xanthiosite (Ni3(AsO4)2) (P2_1/c) by r2SCAN+U -> largest atomic moment 1.71 μB, magnetisation 0.00 T, lead of parallel spins over the best other order -8 meV per magnetic atom